Computed values

crystal & space group & system & method & spin polarisation near the Fermi level [%] & largest atomic spin magnetic moment [Bohr magnetons] \\
\hline
Co₂O₂SeTeZn₂ & No. 156 & 1 + 1 superlattice & LDA+U & -61.65 & 2.484 \\